DFT results

CuTe₂Br (P2₁/c) | r²SCAN+rVV10 | elastic constant C44: 12.9 GPa | elastic constant C55: 8.4 GPa | elastic constant C66: 24.8 GPa | elastic constant C15: 0.7 GPa | elastic constant C25: 0.1 GPa | elastic constant C35: -1.3 GPa
CrPd3Pt12 (P4/mmm) | r2SCAN | distance between the nearest chromium and platinum atoms: 2.73 angstrom | NN Pt–Pt separation: 2.73 angstrom | distance between the nearest palladium and platinum atoms: 2.77 angstrom
Rb2BeCl4 (P21/m) | r²SCAN+rVV10 | energy above the convex hull: 13 meV per atom | cohesion energy: 3.67 eV atom⁻¹ | ρ: 2.80 g/cm^3
La2Mo2O9 (P1) | HSE06 | calculated band gap: 4.47 eV
Ca2RuIr3Ge4 (P-4m2), 193Ir Mössbauer spectrum | r2SCAN | ⟨δ⟩ relative to Ir metal: 0.54 mm/s
Ti8Cu3Zn (P4/mmm) | r2SCAN (remark: metallic, and in good metals electrons carry most of the heat) | K/G: 2.15 | vl: 6.09 km s⁻¹ | transverse acoustic velocity: 3.26 km s⁻¹ | mean acoustic wave velocity: 3.64 km s⁻¹ | Debye temperature: 436 K | κL,min: 1.1 W/(m K)
CaIr₃Si₂ (Imma) | r2SCAN | elastic constant C11: 377 GPa | elastic constant C12: 128 GPa | elastic constant C13: 142 GPa | elastic constant C22: 327 GPa | elastic constant C23: 102 GPa | elastic constant C33: 318 GPa
Sr₃PdGa₁₀O₂₀ (C2/m) | r2SCAN | K/G: 2.13 | vl: 5.81 km s⁻¹ | transverse acoustic velocity: 3.12 km s⁻¹ | mean acoustic wave velocity: 3.49 km s⁻¹ | Debye temperature: 443 K | κL,min: 1.2 W/(m K)